Simulation summary

- BaCa2Cu [P4/mmm]: r2SCAN resistivity times mean free path along worst axis 184 ×10⁻¹⁶ Ω m²
- Rb2Hg2PdBr8 [C2/m], holes: HSE06+SOC highest power factor over relaxation time (300 K) 7.4 ×10¹⁰ W/(m K² s), highest power factor over relaxation time (600 K) 6.3 ×10¹⁰ W/(m K² s), highest power factor over relaxation time (900 K) 6.5 ×10¹⁰ W/(m K² s)
- orthorhombic CaPtP [Pmc2₁], conduction electrons: HSE06+SOC highest power factor over relaxation time (with a coefficient of at least 100 microvolt per K, 900 K) 29 ×10¹⁰ W/(m K² s)
- orthorhombic Ba₃Sb₂O [Pbam], Hᵢ defect, in the growth that favours it most: r²SCAN+rVV10 with HSE06 band edges formation energy with Fermi level at valence band top (charge +1) -0.02 eV
- tetragonal Ga₄Sb₃As [I4̄2m], Sbᵢ defect, in the growth that favours it most: r²SCAN+rVV10 with HSE06 band edges formation energy with Fermi level in mid gap 3.02 eV
- In0.25Al0.6875Ga0.0625N/Al0.25Ga0.75N on GaN(10−10): HSE06+SOC (remark: the electron barrier from the first layer into the second missed its lab check) electron barrier from the first layer into the second 0.285 eV
- TiFeNiIr [Pmmm]: r²SCAN+SOC orbital moments (spins along b, Ni) 0.016 μB, orbital moments (spins along b, Ir) 0.036 μB
- monoclinic KSbPo₂ [C2/c]: r²SCAN+rVV10 shifted to the HSE06 gap direct absorption at 589 nm 39 per μm
- tetragonal LaPd₂PtSi [I4mm]: r2SCAN field gradient Vzz (Pt) -29.2 ×10²¹ V/m², field gradient's asymmetry (Pt) 0.00
- trigonal silica (101̄0) with an orthorhombic yttrium orthoferrite (110) overlayer: r²SCAN+rVV10 work of separation 2.45 J/m², interface dipole -2.08 eV
- monoclinic Rb₄RuO₅ [C2]: r2SCAN largest spin moment within a sphere 0.87 μB
- tetragonal LaOCl [P4/nmm], on the r2SCAN structure: G0W0@r²SCAN theoretical least direct gap 6.49 eV
- monoclinic Sr₂LaIrO₆ [C2/m]: r2SCAN field gradient Vzz (Ir) 26.3 ×10²¹ V/m², field gradient's asymmetry (Ir) 0.01, quadrupole coupling size (Ir) 520 MHz, highest NQR line (Ir) 260 MHz
- monoclinic CrHfTe₄ [P2/m]: r²SCAN+SOC orbital moments (spins along [1 0 0.84], Cr) 0.037 μB, orbital moments (spins along [1 0 0.84], Hf) 0.005 μB, orbital moments (spins along b, Cr) 0.038 μB, orbital moments (spins along b, Hf) 0.008 μB
- triclinic C₁₀H₁₄B₂Cl₄MnN₂O₄ [P1̄]: r²SCAN+SOC orbital moments (spins along [1 −0.78 −0.06], Mn) 0.005 μB, orbital moments (spins along [1 0.02 0.69], Mn) 0.004 μB
- film of rhombohedral RbSmO₂ (0001) on rhombohedral GST124 (0001): r²SCAN+rVV10 with HSE06 band edges (remark: 4f levels left out; this method missed its lab check) conduction offset (film less substrate) 4.28 eV
- a-AsTe (atomic ratio As:Te = 41:59): r²SCAN with HSE06's shift theoretical Tauc gap 0.813 eV, refractive index at 1550 nm 4.031
- CaSn4Te5 [Immm], electrons: HSE06+SOC Seebeck coefficient at 900 K (doping 1e+18 per cm³) -43 μV/K
- full-Heusler Fe₂NbGa: r²SCAN+SOC orbital moments (spins along a, Fe) 0.047 μB
- tetragonal V₃RuIr₂ [P4/mmm], Mössbauer signal from 193Ir nuclei: r2SCAN quadrupole splitting (Ir) 1.51 mm/s, field gradient Vzz (Ir) 9.79 ×10²¹ V/m², field gradient's asymmetry (Ir) 0.00
- Zr3O3N2 [Cm]: r²SCAN with HSE06 band edges p type limit above valence band 2.41 eV, n type limit below conduction band 1.46 eV
- rhombohedral Sc₄Co₃Pt [R3̄m]: r²SCAN+SOC magnetic anisotropy constant 1.96 MJ/m³, magnetic anisotropy energy 0.53 meV per magnetic atom
- LaNb7O19 [P321], holes: r²SCAN+SOC Seebeck coefficient at 900 K (doping 1e+18 per cm³) 718 μV/K, Seebeck coefficient at 900 K (doping 1e+19 per cm³) 520 μV/K, Seebeck coefficient at 900 K (doping 1e+20 per cm³) 323 μV/K, Seebeck coefficient at 900 K (doping 1e+21 per cm³) 145 μV/K
- SrHg2 [Imma]: r2SCAN quadrupole coupling size (Hg) 299 MHz, highest NQR line (Hg) 150 MHz
- orthorhombic Ba₂CdAs₂ [Cmc2₁], free holes: r²SCAN+SOC (remark: The undoped crystal's own electrons and holes change the coefficient by 10 μV/K or more up to 10¹⁸ per cm³ at 900 K, and the second set's often at heavier doping and lower temperature too. Those values hang on the gap, and on giving electrons and holes the same relaxation time. r2SCAN usually makes a gap too narrow. HSE06 gives these bands a gap of 1.03 eV) highest power factor over relaxation time (600 K) 15 ×10¹⁰ W/(m K² s)
- rhombohedral Sc₄Ir₂Si [R3̄m], Mössbauer signal from 193Ir nuclei: r2SCAN quadrupole splitting (Ir) -1.01 mm/s, field gradient Vzz (Ir) -6.53 ×10²¹ V/m², field gradient's asymmetry (Ir) 0.00
- orthorhombic HfMn₂SiC [Cmcm]: r²SCAN+SOC magnetic anisotropy constant 0.12 MJ/m³, magnetic anisotropy energy 0.024 meV per magnetic atom
- monoclinic NbS₃ (niobium trisulphide) [P2₁/m]: r²SCAN+rVV10 daylight through a 10 nm film 52 %
- orthorhombic Ca₆MgRh₂ [Immm]: r2SCAN magnetic moment 0.00 μB per atom
- monoclinic SrLaVO₄ [Cc]: r²SCAN+U shifted to the HSE06 gap Abbe number 4.3
- hexagonal YAu₂Al₃ [P6/mmm]: r2SCAN field gradient Vzz (Au) -17.7 ×10²¹ V/m², field gradient's asymmetry (Au) 0.00, quadrupole coupling size (Au) 234 MHz, highest NQR line (Au) 117 MHz
- SrRuO3 [C2/c]: r2SCAN (remark: elastically unstable) elastic constant (C46) 1.7 GPa